DFT results

Task: estimate the HSE06 result for CaO7V2Zn (C2).
Answer: θD^el 390.4 K

Task: estimate the r2SCAN result for Al6NiRh5 (Cmmm).
Answer: θD^el 472.0 K

Q: What does PBEsol give for CdGeNa2O4 (I-4)?
A: The θD^el is 309.4 K.

Q: What does PBEsol give for Cu3K2P2Rb (R-3m)?
A: The θD^el is 235.8 K.

Task: estimate the HSE06 result for IPSr2 (R-3m) (in the Sr2AsI lattice).
Answer: θD^el 209.0 K

Q: What does PBEsol give for ordered Mg0.25Zn0.75S0.25Te0.75 (R3m)?
A: The θD^el is 220.9 K.

Task: estimate the r2SCAN result for CuNi2Sb (P4/mmm).
Answer: θD^el 345.4 K

Q: What does r2SCAN give for AlCuZr2 (P4/mmm)?
A: The θD^el is 350.1 K.

Task: estimate the r2SCAN result for CPbTa3 (Cmcm).
Answer: θD^el 261.0 K

Task: estimate the PBEsol result for AlMgRu (Amm2).
Answer: θD^el 441.2 K

Task: estimate the r2SCAN result for CsPH (C2/m) (on the lattice of CsAsH).
Answer: θD^el 125.3 K

Task: estimate the r2SCAN result for Li2S4ScY (P2/m) (in the Li2YScSe4 lattice).
Answer: θD^el 319.9 K

Task: estimate the HSE06 result for La2ScTe (R-3m).
Answer: θD^el 210.1 K

Q: What does PBEsol give for GeHgLi2S2Se2 (Fmm2)?
A: The θD^el is 213.1 K.

Q: What does WC give for FeH3 (Pm-3m)?
A: The θD^el is 1015 K.

Q: What does PBEsol give for CSe4Y5 (I4/m)?
A: The θD^el is 346.6 K.